{"formula": "an extra Ga atom in amorphous La2Si2O7", "case": "Fermi level at mid-gap", "xc": "r2SCAN+rVV10 on r2SCAN geometries", "remark": "not checked against measurements; a learned potential made the glass", "preferred charge state [e]": 3}